| Formula | System | Theory | Remark | Segregation energy from a substitutional site in bulk WSi2 (negative if bound) [eV] |
|---|---|---|---|---|
| P substituting for Si at the (211) twin boundary in C11b WSi2 | substituting for Si 3.4 Å from the boundary plane, one solute atom per 0.85 nm² | DFT (r2SCAN) | not checked against measurements | -0.11 |